compound	symmetry	system	method	density of electronic states g(E) within roughly 0.4 eV on either side of the Fermi level [states/eV per atom]
WTi2IrO8	Cmm2	neutral O vacancy (site 4 of 4), 24-atom cell	r²SCAN	0.138
rhombohedral Y₃Zr₃TaN₈	R-3m, #166	-	r²SCAN	0.157